Computed values

According to DFT (r2SCAN), CaNiAl4 (Cmcm) has a mean Bader charge on calcium atoms of 1.28 e, a mean Bader charge on nickel atoms of -3.55 e and a mean Bader charge on aluminum atoms of 0.57 e.